Calculated properties

Within r2SCAN+rVV10, the (001) face of orthorhombic In2ZnSc [Cmcm, no. 63] (7.4-Å-thick slab) (remark: doubtful) is found to have a DOS within ~0.2 eV of EF of 0.622 states/eV per atom.
Within r²SCAN, the (10-10) surface of Sr2RhGa6 [P-3m1] (5.2 Å film) is found to have a DOS within ~0.2 eV of EF of 0.413 states/eV per atom.
Within r²SCAN, the (100) face of tetragonal NiZnYGe2 [I-4m2, no. 119] (6.0-Å-thick slab) (remark: doubtful) is found to have a DOS within ~0.2 eV of EF of 0.503 states/eV per atom.
The (110) face of cubic AlCuAuMn [F-43m, no. 216] (6.5-Å-thick slab) was studied in LDA, where its DOS within ~0.2 eV of EF equals 0.454 states/eV per atom and its highest spin magnetic moment among all atomic sites equals 3.908 μ_B.